Simulation summary

According to r2SCAN, an In atom (bonded to 6 O and 1 H; to 6 O without the defect; 2.26 Å from the defect) at interstitial H (charge -1; as H on metal; nearest metals Ga at 1.6 Å, In at 2.3 Å, Zn at 2.7 Å, In at 2.8 Å and In at 3.3 Å) in amorphous In-Ga-Zn oxide (In:Ga:Zn = 3:2:1) (remark: not checked against measurements; a learned potential made the glass; usually not the lowest form at this charge; without the cell's charged background, about 0.2 eV higher per unit of positive charge; with the core hole its sign may differ) has an In 1s binding energy shift in the initial-state approximation, relative to the In mean in the pristine film of 0.32 eV and an initial-state chemical shift of the In 1s XPS binding energy from the same atom's defect-free value of 0.14 eV.

At the r2SCAN level, an In atom (bonded to 6 O; 2.85 Å from the defect) at interstitial H (charge -1; as H on metal; nearest metals Ga at 1.6 Å, In at 2.5 Å, In at 2.8 Å, In at 3.0 Å and Ga at 3.2 Å) in amorphous In-Ga oxide (In:Ga = 2:1) (remark: not checked against measurements; a learned potential made the glass; usually not the lowest form at this charge; without the cell's charged background, about 0.2 eV higher per unit of positive charge; with the core hole its sign may differ) shows an In 1s binding energy shift in the initial-state approximation, relative to the In mean in the pristine film of -0.20 eV and an initial-state chemical shift of the In 1s XPS binding energy from the same atom's defect-free value of -0.04 eV.

At the r2SCAN level, an In atom (bonded to 4 O and 2 H; to 6 O without the defect; 1.86 Å from the defect) at an O vacancy holding two H (charge 0; as two H on metals; the missing O was bonded to 3 In and 1 Zn; nearest metals Zn at 1.9 Å, In at 2.1 Å, In at 2.2 Å, In at 2.8 Å and In at 3.0 Å) in amorphous In-Zn oxide (In:Zn = 1:1) (remark: not checked against measurements; a learned potential made the glass; with the core hole its sign may differ) shows an In 1s binding energy shift in the initial-state approximation, relative to the In mean in the pristine film of 0.54 eV and an initial-state chemical shift of the In 1s XPS binding energy from the same atom's defect-free value of 0.43 eV.

At the r2SCAN level, an In atom (with a share of the trapped electrons; neighbours O at 2.18, 2.21, 2.22 and 2.22 Å; H at 2.14 Å; nearest metal Ga at 2.60 Å; 1.55 Å from the defect) at an O vacancy holding one H (charge -1; as H on metal; the missing O was bonded to 1 In, 2 Ga and 1 Zn; nearest metals In at 1.6 Å, Ga at 2.0 Å, Ga at 2.1 Å, Zn at 2.7 Å and Ga at 3.5 Å) in amorphous In-Ga-Zn oxide (In:Ga:Zn = 2:3:1) (remark: not checked against measurements; a learned potential made the glass; it may ionize in a larger cell; metals trap two of the electrons, and in HSE06 such forms are almost never as stable as charge +1; without the cell's charged background, about 0.2 eV higher per unit of positive charge; with the core hole its sign may differ) shows an In 1s binding energy shift in the initial-state approximation, relative to the In mean in the pristine film of -0.10 eV and an initial-state chemical shift of the In 1s XPS binding energy from the same atom's defect-free value of 0.14 eV.

At the r2SCAN level, an In atom (bonded to 5 O; 3.60 Å from the defect) at an O vacancy (charge +2; the missing O was bonded to 3 In and 1 Ga; nearest metals In at 2.1 Å, In at 2.2 Å, In at 2.6 Å, Ga at 2.6 Å and In at 3.6 Å) in amorphous In-Ga oxide (In:Ga = 3:1) (remark: not checked against measurements; a learned potential made the glass; without the cell's charged background, about 0.2 eV higher per unit of positive charge; with the core hole its sign may differ) shows an In 1s binding energy shift in the initial-state approximation, relative to the In mean in the pristine film of 0.17 eV and an initial-state chemical shift of the In 1s XPS binding energy from the same atom's defect-free value of 0.33 eV.